HSE06 at r²SCAN's lattice run on alpha-Al2O3 [R-3c], C on Al's site next to F on O's site, charge +3, C1 symmetry finished: mean separation of the defect's carbon atom from 3 neighbouring oxygen atoms = 1.292 Å, mean separation of the defect's fluorine atom from 2 neighbouring aluminum atoms = 1.863 Å
RPBE at r²SCAN's lattice run on rocksalt magnesium monoxide, O-site C (C_O), q = +4, C3v finished: mean separation of the defect's carbon atom from 3 neighbouring oxygen atoms = 1.477 Å